First-principles data

compound, space group, case, theory, I vacancy migration barrier along the lowest-energy path (machine-learning potential) [eV]
rhombohedral Ag3K2Cs7As2I6, "R-3m, no. 166", "ion: I, by: vacancy, directions: 1", a learned potential (on structures that it relaxed and DFT didn't), 0.43